DFT results

| Formula | Method | Remark | Result |
|---|---|---|---|
| amorphous Ca70Ti20La10 | r2SCAN | a learned potential made the glass | density 2.272 g/cm³; mean coordination 12.3; mean bond length 3.733 Å; formation energy 0.190 eV/atom |
| amorphous silicon yttrium aluminum oxide (Y/(Si+Y+Al) = 0.28, Al/(Si+Y+Al) = 0.22) | r2SCAN with HSE06's shift | a learned potential made the glass | calculated Tauc gap 6.40 eV; refractive index at 633 nm 1.686 |
| amorphous Ge–Sb–Te–S (18 at.% Ge, 26 at.% Sb, 9 at.% Te and 47 at.% S) | r2SCAN | a learned potential made the glass | static dielectric constant 16.9 |
| amorphous silicon lanthanum aluminum tantalum oxide (La/(Si+La+Al+Ta) = 0.36, Al/(Si+La+Al+Ta) = 0.2, Ta/(Si+La+Al+Ta) = 0.07) | a learned potential | - | density 4.473 g/cm³; number density 69.65 atoms/nm³; mean coordination of the cations 5.366 |
| amorphous Ge–S (24 at.% Ge and 76 at.% S) | HSE06 | a learned potential made the glass | calculated gap without tail states 3.22 eV |
| amorphous Si69La24Ca7 oxide | r2SCAN | a learned potential made the glass | static dielectric constant 9.17 |
| amorphous silicon boron lithium oxide (B/(Si+B+Li) = 0.26, Li/(Si+B+Li) = 0.12) | r2SCAN+rVV10 | a learned potential made the glass | density 2.273 g/cm³; Young's modulus 59.2 GPa; mean coordination of the cations 3.74; mean bond length 1.617 Å; formation energy -2.82 eV/atom |
| amorphous As34Te50Se16 | r2SCAN+rVV10 | a learned potential made the glass | density 5.214 g/cm³; Young's modulus 17.6 GPa; mean coordination 2.41; mean bond length 2.621 Å; formation energy 0.0845 eV/atom |
| amorphous Si69Y17La14 oxynitride with 45% N | r2SCAN+rVV10 | a learned potential made the glass | density 3.912 g/cm³; Young's modulus 122 GPa; mean coordination of the cations 4.80; mean bond length 2.018 Å; formation energy -2.36 eV/atom |
| amorphous Bi41Ti38Pb21 oxide | r2SCAN with HSE06's shift | a learned potential made the glass | calculated Tauc gap 3.52 eV; refractive index at 633 nm 2.384 |
| amorphous titanium germanium lanthanum oxide (Ge/(Ti+Ge+La) = 0.19, La/(Ti+Ge+La) = 0.11) | r2SCAN | a learned potential made the glass | static dielectric constant 22.6 |
| amorphous Ge–As–Te (7 at.% Ge, 27 at.% As and 66 at.% Te) | a learned potential | - | density 5.411 g/cm³; number density 29.75 atoms/nm³; mean coordination 2.589 |